tetragonal HfN2STi in I4mm, +1% biaxial strain in the (001) plane, other dimensions held by HSE -> mean distance to the nearest neighbour 2.099 Å, shortest distance from Ti to its first shell of neighbours 2.052 Å, longest distance from Ti to its first shell of neighbours 2.233 Å
gamma-InSe in R3m, -2.4% uniaxial strain along [11-20], other dimensions held by r2SCAN+D3(BJ) -> mean distance to the nearest neighbour 2.629 Å, shortest distance from In to its first shell of neighbours 2.629 Å, longest distance from In to its first shell of neighbours 2.779 Å